Calculated properties

## clean TiN(100) surface, Mo(CO)6 adsorbed on a full inhibitor layer of isopropanol (bound by iPrOH → C3H7O* + ½ H2; 5.0 per nm²), A = 1.78 nm², P = 10 Pa
transition-state theory on r2SCAN+rVV10 results
remark: not checked against measurements; its electronic state is in doubt; with estimated vibrations
log10 of the fractional coverage of physisorbed or chemisorbed intact molecules in equilibrium with the gas at 250 °C, not counting reactions: -9.7

## bare Cu(111) surface, bis(ethylcyclopentadienyl)ruthenium adsorbed on a full inhibitor layer of 1,2,4-triazole (bound by triazole → C2H2N3* + ½ H2; 5.4 per nm²), A = 1.48 nm², P = 10 Pa
transition-state theory on rev-vdW-DF2//r2SCAN+rVV10 results
remark: not checked against measurements; with estimated vibrations
log10 of the fractional coverage of physisorbed or chemisorbed intact molecules in equilibrium with the gas at 250 °C, not counting reactions: -7.7

## bare W(110) surface, WF6 adsorbed on a full inhibitor layer of acetylacetone (enol) (bound by Hacac → C5H7O2* + ½ H2; 2.7 per nm²), A = 1.48 nm², P = 10 Pa
transition-state theory on r2SCAN+rVV10 results
remark: not checked against measurements; the adsorbed precursor is ionized, so this holds only at about one per cell; with estimated vibrations
log10 of the fractional coverage of physisorbed or chemisorbed intact molecules in equilibrium with the gas at 400 °C, not counting reactions: -6.7

## amorphous SiO2 with 4.1 OH per nm², H2O adsorbed on a full inhibitor layer of butyl(dimethylamino)dimethylsilane (bound by SiMe2(nBu)(NMe2) + H* → SiC6H15* + C2H7N; 2.1 per nm²), 1.45 nm² cell, gas at 10 Pa
transition-state theory on HSE06-D3(BJ)//r2SCAN+rVV10 results
remark: r2SCAN+rVV10 missed its lab check on layers' densities and losses; one patch of a glass that a learned potential made; the slab has a lower form
log10 of the fractional coverage of physisorbed or chemisorbed intact molecules in equilibrium with the gas at 250 °C, not counting reactions: -9.0

## bare amorphous HfO2 substrate, tetrakis(dimethylamido)hafnium adsorbed on a full inhibitor layer of aniline (bound by aniline → C6H6N* + H*; 1.7 per nm²), A = 1.19 nm², P = 10 Pa
transition-state theory on HSE06-D3(BJ)//r2SCAN+rVV10 results
remark: not checked against measurements; one patch of a glass that a learned potential made; with estimated vibrations
log10 of the fractional coverage of physisorbed or chemisorbed intact molecules in equilibrium with the gas at 250 °C, not counting reactions: -1.8

## bare Ru(10-10) surface, MoO2Cl2 adsorbed on a full inhibitor layer of (dimethylamino)trimethylsilane (bound by SiMe3(NMe2) → SiC5H14N* + ½ H2; 2.2 per nm²), A = 0.92 nm², P = 10 Pa
transition-state theory on r2SCAN+rVV10 results
remark: not checked against measurements; r2SCAN+rVV10's magnetism here may be an artefact; with estimated vibrations
log10 of the fractional coverage of physisorbed or chemisorbed intact molecules in equilibrium with the gas at 400 °C, not counting reactions: 0.0